When ZnBeO2 [I-42d] is calculated with r2SCAN, at 300 K with vibrations, the volume at 300 K with vibrations by r2SCAN is 9.08 Å³ per atom.